Cu₂UO₂(PO₄)₂ in C2/m, (201̄) slab, O termination above P, 2 O and O; r²SCAN; occupied surface-state energy relative to the VBM: 1.24 eV; directionally averaged tensile surface stress: 0.6 N/m